Simulation summary

Crystal, System, Theory, Remark, IR intensity per cell with the field normal to the surface [km/mol]
(0001) surface of β-Si₃N₄ bearing 6.0 NH₂ and 6.0 NH per square nanometer, "band of the C-C stretch of CH3 bonded to C (mixed with the N-C stretch of CH3 bonded to N; one mode per cell) at the reacting site after the step N-Hf(NH2)(NEtMe)2* + NH3 → N-Hf(NH2)2(NEtMe)* + HNEtMe (earlier: Hf(NEtMe)4 binds at N-H and loses NEtMe as HNEtMe, then NH3 replaces the grafted group's NEtMe with NH2, releasing HNEtMe), cell covering 1.5 square nanometres", rev-vdW-DF2, not checked against measurements; the product may have lower forms, 8.5